full-Heusler AlTaFe<sub>2</sub> by SevenNet-l3i5 (machine-learned potential) => energy of formation -0.49 eV per atom
Ge2BiGaTe5 in P3m1 by LDA => energy of formation -0.12 eV per atom
tetragonal Fe<sub>5</sub>Pt<sub>3</sub>Ni<sub>2</sub> intermetallic in P4/mmm by PBE (remark: doubtful: it includes the strain energy of another functional's geometry) => energy of formation -0.14 eV per atom
HfSiSe in P4/nmm by PET-OMAD-S (machine-learned potential) (remark: doubtful: it includes the strain energy of another functional's geometry) => energy of formation -1.09 eV per atom